crystal  space group  case  theory  remark  result  lab value
Ta3MoSi2C6  P3m1  B substituting for C (site 5 of 6), 1 in 24  DFT (PBEsol)  -  mean density of states in a window of roughly ±0.4 eV centred on EF 0.384 states/eV per atom  -
Cu₂AgCa₂  C2/c  -  MACE-MPA-0 (machine-learned potential)  without LO-TO splitting  highest Γ-point phonon frequency 179 cm⁻¹  -
SrPtIn  P-62m  (10-10) surface, 6.6 Å film  DFT-LDA  doubtful  mean density of states in a window of roughly ±0.2 eV centred on EF 0.434 states/eV per atom  -
(110)-oriented BiAu₂Sr₂ surface  Cmmm  thickness t = 9.0 Å  DFT (PBEsol)  -  work function 2.59 eV  -
(101)-oriented Zn₄Ni₅Ir surface  P4/mmm  thickness t = 7.8 Å  HSE06 hybrid DFT  -  calculated Eg 0.00 eV  -
(001)-oriented Pd₂Co surface  Immm  thickness t = 4.0 Å  DFT (PBEsol)  -  work function 4.71 eV  -
CoTeBr  Cm  -  DFT-LDA  -  calculated largest eigenvalue gap in the neighborhood of the Fermi level 0.470 eV; calculated energy of the lowest unoccupied state relative to the highest occupied state 0.470 eV  -
ZnAgAu₄Mg₂  P4/mmm  neutral Au-on-Ag antisite defect, pure-element reservoirs, 32-atom supercell  HSE06 hybrid DFT  doubtful: it includes the strain energy of another functional's geometry  E_f -0.13 eV  -
Hg₂Cd₆PS₇  Cmm2  middle one of the dopant pairs  LC-ωPBE  doubtful  total spin moment ms of the cell 2 Bohr magnetons  -
Ni₂Si (dinickel silicide)  P4/nmm  (100)-oriented surface, thickness t = 15.3 Å  HSE03  -  work function 4.75 eV  Ni2Si (Pnma): work function = 4.94 eV
LaRu2AlO6  Pmn21  -  DFT (PBEsol)  without LO-TO splitting  highest Γ-point phonon frequency 704 cm⁻¹  -
(010)-oriented MnCuSrSe₃ surface  P2₁/m  thickness t = 3.9 Å  HSE06 hybrid DFT  -  total magnetic moment per atom 0.67 Bohr magnetons per atom  -